First-principles data

Hf₅O₉S [Pca2₁, No. 29] by DFT (r2SCAN) => volume 12.0 A^3/atom
triclinic CuWO4 [P-1] by r²SCAN+U+rVV10 => mass density 7.89 g/cm³, energy above the convex hull of competing phases -6 meV/atom [measured: density 7.5 g/cm³ (298 K)]
Cs₃AuI₂ [Amm2, No. 38] by r²SCAN+rVV10 => formation energy -1.26 eV/atom
BeSi4O9 [C2] by hybrid DFT (HSE06) => formation energy -2.90 eV/atom
copper(I) perrhenate [P1̄, No. 2] by r²SCAN+U+rVV10 => calculated min. direct gap 1.79 eV
MgPtMoO6 [P-421m] by DFT (r2SCAN) => formation energy -1.81 eV/atom
Sr₂CuGa₂P₃ [P6̄m2, No. 187] by DD-r²SCANH with spin-orbit coupling => offset of the lowest direct gap above the band gap computed with DD-r²SCANH 0.23 eV
Ni₃Al₃Si₄ [Im3̄m, No. 229] by DFT (r2SCAN) => shear modulus G 67 GPa, elastic modulus 175 GPa
Mg₄Ti₁₅ReN₂₀ [P2/m, No. 10], V_N⁰ defect by DFT (r2SCAN) => total magnetic moment difference (cell with one vacancy minus perfect cell) 0.00 μ_B
CuAuGa [P6̄2m, No. 189] by DFT (r2SCAN) => shear modulus G 23 GPa, elastic modulus 64 GPa
Ca₃HfP₂Se₂ [R3̄m, No. 166] by r²SCAN+rVV10 => formation energy -1.86 eV/atom
RbMnZnAs₂ [I4̄m2, No. 119] by DFT (r2SCAN) => shear modulus G 20 GPa, elastic modulus 49 GPa